Computed values

Within PET-OMAD-S (machine-learned potential), Ti₃Te (Pm3̄n) is found to have a volume of 16.9 A^3/atom.